DFT results

Mg2HfTe4 (P4122) / r2SCAN+rVV10 / crystal density 5.61 g/cm³ / formation energy with respect to competing phases 72 meV per atom / atomisation energy per atom 3.84 eV/atom
monoclinic Si9 Sn1 (#13) / r²SCAN / crystal density 2.88 g/cm³ / formation energy with respect to competing phases 58 meV per atom / atomisation energy per atom 4.47 eV/atom
tetragonal Fe13 Sn1 Y6 (#140) / r2SCAN, with faces that a learned potential relaxed and DFT didn't / 5 nm particle formation energy from slabs optimized with a machine learning potential rather than DFT 0.087 eV/atom
tetragonal P1 Sb1 Ta4 W18 (#99) / r²SCAN / G 133 GPa / elastic modulus 337 GPa
cubic Ba2 Ga1 Nb1 O6 (#225) / HSE / calculated smallest direct band-gap energy E_g,dir 4.83 eV / calculated band gap including spin-orbit coupling 4.80 eV
rhombohedral Au7 Hg1 (#166) / r²SCAN / crystal density 18.11 g/cm³ / formation energy with respect to competing phases 41 meV per atom / atomisation energy per atom 3.02 eV/atom / density of states at the Fermi level 0.27 per eV per atom
tetragonal As4 Ga2 Ge1 Zn1 (#82) / r²SCAN / enthalpy of formation -0.33 eV/atom
Mg(NO3)2 (Pa-3) / a learned potential, on slabs that it relaxed and DFT didn't / area-weighted surface energy of the Wulff shape (MLIP-relaxed slabs, no DFT relaxation) 0.35 J/m2 / percentage area of the dominant form in the equilibrium habit, from slabs optimised with a machine-learned interatomic potential and not DFT 87 % / Wulff shape flatness (MLIP-relaxed slabs, no DFT relaxation) 1 / equilibrium crystal shape (ECS) elongation from MLFF-relaxed slabs without DFT relaxation 1 / equilibrium morphology sphericity (slabs optimised by ML potential, not by DFT) 0.89
rhombohedral As1 La3 Se3 (#161) / r2SCAN+rVV10 / cell volume per atom 26.7 A^3/atom
La2MgSiO6 (R-3) / r²SCAN / cell volume per atom 11.1 A^3/atom
cubic O8 Pd1 Zn6 (#225) / HSE / cell volume per atom 10.4 A^3/atom
rhombohedral Bi1 K1 Se2 (#166) / r²SCAN / K_0 36 GPa
Cu7Sb2Te2 (P4mm) / r²SCAN / crystal density 8.05 g/cm³ / formation energy with respect to competing phases 44 meV per atom / atomisation energy per atom 3.35 eV/atom / density of states at the Fermi level 0.31 per eV per atom
tetragonal Al2 Cs1 Sb1 Te2 (#115) / HSE06+D3 / calculated smallest direct band-gap energy E_g,dir 1.79 eV / calculated band gap including spin-orbit coupling 1.56 eV / crystal density 4.81 g/cm³ / formation energy with respect to competing phases 32 meV per atom
orthorhombic Mg1 Nb2 O4 (#58), (101) face / r²SCAN / surface energy γ 1.83 J/m2
monoclinic Fe1 Ir1 P6 (#12) / r²SCAN (remark: the magnetic order is undecided) / net spin moment 0.10 μ_B/atom
monoclinic Ba4 Ge3 O10 (#15) / r²SCAN / ⟨γ⟩_Wulff 0.61 J/m2 / area fraction of the dominant facet family in the Wulff shape 30 % / flatness of the equilibrium crystal habit 1.25 / elongation ratio of the Wulff shape 1.06 / degree of sphericity of the equilibrium crystal habit 0.90 / energy of formation of a 5 nm nanocrystal -2.469 eV/atom
hexagonal Ge1 Hf2 N1 (#194) / r²SCAN / crystal density 12.13 g/cm³ / formation energy with respect to competing phases 119 meV per atom / atomisation energy per atom 6.53 eV/atom / density of states at the Fermi level 0.34 per eV per atom
orthorhombic O5 Ti1 Tl2 (#62) / HSE / net spin moment 0.00 μ_B/atom
MgGa2N2 (P3m1) / r²SCAN / enthalpy of formation -0.54 eV/atom
monoclinic O6 Ru1 Sr3 (#14) / r²SCAN / enthalpy of formation -2.33 eV/atom
Ba2PdTiO6 (Fm-3m), neutral O vacancy, O-rich / r2SCAN+rVV10 / defect formation energy 1.88 eV
orthorhombic Ga1 Mn2 O6 (#62), neutral O vacancy defect, O-rich / r²SCAN / defect formation energy -0.03 eV
orthorhombic Cl1 Ga1 Te1 (#62) / r2SCAN+rVV10 / net spin moment 0.00 μ_B/atom
tetragonal Ge1 S2 Si2 Te4 (#122) / r²SCAN / cell volume per atom 30.4 A^3/atom
tetragonal Ga1 K1 Te2 (#140) / r²SCAN / enthalpy of formation -0.85 eV/atom
monoclinic O6 P2 Zn1 (#15) / r²SCAN / ε_elec from r2SCAN 2.66
hexagonal Co3 Er1 Si2 (#194), (11-21) face, ISPIN = 1 / r²SCAN / surface energy γ 2.31 J/m2
hexagonal Co1 H1 O2 (#186), ISPIN = 1 / r2SCAN+rVV10 / enthalpy of formation -1.29 eV/atom
tetragonal Ca1 Ge2 Th2 (#127), (100) face / r²SCAN / surface energy γ 1.05 J/m2
orthorhombic Ge1 Li2 Se3 (#36) / r2SCAN+rVV10 / crystal density 3.81 g/cm³ / formation energy with respect to competing phases 1 meV per atom / atomisation energy per atom 3.46 eV/atom
orthorhombic Au2 Nb2 Re1 Ru1 (#51) / GGA-PBEsol / G 56 GPa / elastic modulus 156 GPa